* Br6ScV (space group P-31m, trigonal), -2% uniaxial strain along [1-100]: rVV10 magnetic moment 0.2 μB/atom